* cubic Ba₂H₆Os (#225), (111) slab, 13.8 Å film: OFR2 electron affinity χ 0.70 eV
* tetragonal CsK₂O₄Os (#119), (100) slab, 6.4 Å film: HSE06 hybrid DFT electron affinity χ 2.00 eV
* cubic CeCs₂I₆ (#225), (111) slab, 6.8 Å film: HSE06 hybrid DFT electron affinity χ 4.48 eV
* tetragonal N₃Sc₂Y (#129), (100) slab, 6.5 Å film: r2SCAN meta-GGA electron affinity χ 2.02 eV